formula & symmetry & system & theory & result \\
\hline
trigonal Ni$_2$MnTe$_2$ & P$\bar{3}$m1, no. 164 & - & DFT-r2SCAN & magnetic moment per atom 0.70 Bohr magnetons per atom \\
monoclinic Ca$_4$AgO$_5$ & C2/m, no. 12 & bands: r2scan & constrained RPA (on r2SCAN's bands without spin) & partially screened Coulomb interaction U of the frontier d bands (cRPA) 2.5 eV; correlation strength U/W of the frontier d bands from constrained RPA 7.26; ratio (cost of electron transfer between two ions)/(orbital broadening by hopping) 5.62 \\